How well do first-principles methods describe body-centered cubic Ta?

C44: expt.: 81.8 GPa (single crystal, 298 K, adiabatic) | calculated: DFT (r2SCAN) 76.7 GPa; optB86b-vdW 72.6 GPa; RPBE 75.3 GPa; DFT (LDA) 72.98 GPa; vdW-DF2 65.6 GPa; BEEF-vdW 80.2 GPa; TPSS 90.7 GPa; DFT-PBEsol 77.15 GPa; PET-OMAD-S (machine-learned potential) 29.54 GPa; hybrid DFT (HSE06) 79.57 GPa; MS2 76.4 GPa; r²SCAN+D3(BJ) 82.65 GPa; SevenNet-0 (machine-learned potential) 6.44 GPa; DFT-PBE 76.94 GPa
Young's modulus: expt.: 185 GPa (bcc); 186 GPa (bulk) | calculated: EAM (force field) 182.9 GPa; PET-MAD-S 1.6 (machine-learned potential) 98.62 GPa; HSE06+D3 217 GPa; DFT-PBEsol 189.8 GPa; r²SCAN+D4 182 GPa; HSEsol 198 GPa; PET-OMat-S (machine-learned potential) 97.26 GPa; DFT (r2SCAN) 180 GPa; MACE-MPA-0 (machine-learned potential) 97.33 GPa; rSCAN 171.8 GPa; r²SCAN+D3 187 GPa; DFT-PBE 177.1 GPa; hybrid DFT (HSE06) 177.5 GPa; revPBE+D3 202 GPa
Bulk modulus: expt.: 191 GPa (bcc); 196 GPa (bcc) | calculated: PBE+D3(BJ)-ATM+SOC 205.5 GPa; DFT-PBEsol 209.3 GPa; hybrid DFT (HSE06) 203.2 GPa; DFT (r2SCAN) 203 GPa; DFT-PBE 195.9 GPa; LAK 193 GPa; PET-OMat-S (machine-learned potential) 187.3 GPa; PET-MAD, Reuss's bound at 300 K, on a structure that the potential relaxed and DFT didn't 136 GPa; vdW-DF-cx 209.2 GPa; HSEsol 215 GPa; DFT (LDA) 220.3 GPa; PW91 196.8 GPa; rVV10 196 GPa; revPBE 196 GPa
Resistivity at 300 K: expt.: 12.45 μΩ cm (293 K); 12.3 μΩ cm (298 K, electrical conductivity) | calculated: DFT-PBEsol 12.48 μΩ cm; DFT (r2SCAN) 14.3 μΩ cm; PBEsol with spin–orbit coupling 13 μΩ cm; the Boltzmann equation for a metal (on r²SCAN's electron-phonon coupling, with PBEsol's spin-orbit correction) 14.95 μΩ cm
Superconducting temperature: expt.: 4.48 K (polycrystal, annealed wire) | calculated: PBEsol with spin–orbit coupling, by McMillan's formula 7.9 K; PBEsol with spin–orbit coupling, by Allen and Dynes formula 8.2 K; PBEsol with spin–orbit coupling 7.8 K; r²SCAN, by McMillan's formula 8.8 K; r²SCAN, by Allen and Dynes formula 9.2 K; Eliashberg theory (on r²SCAN's linear response, with PBEsol's spin-orbit correction), by isotropic Eliashberg theory 8.6 K; DFT (r2SCAN) 8.7 K
Debye temperature: expt.: 228 K (Bloch-Grüneisen fit to resistivity); 245 K (bcc, 298 K) | calculated: PW91 246.2 K; revPBE 250 K; optB88-vdW 237.4 K; DFT-PBEsol 261.4 K; vdW-DF3-opt2 243.9 K; DFT (r2SCAN) 255.5 K; hybrid DFT (HSE06) 253.3 K; EAM (force field) 257.9 K; DFT-PBE 254 K; DFT (LDA) 259.3 K; revTPSS 263 K; r²SCAN+D4 256 K; HSE06+D3 279 K; PET-OMat-S (machine-learned potential) 185.4 K